First-principles data

Compound & Symmetry & Case & Functional & Strain energy (at 12% biaxial strain) [meV/atom] & Strain energy (at 14% biaxial strain) [meV/atom] & Strain energy (at 16% biaxial strain) [meV/atom] & Strain energy (at 18% biaxial strain) [meV/atom] & Strain energy (at 20% biaxial strain) [meV/atom] & Strain energy (at 22% biaxial strain) [meV/atom] \\
\hline
SiC & P6$_3$mc & 4H polytype, (0001) biaxial tension, equal in-plane strains, zero stress normal to the plane & r2SCAN & 434.7 & 562.9 & 699.2 & 841.3 & 987.5 & 1136.0 \\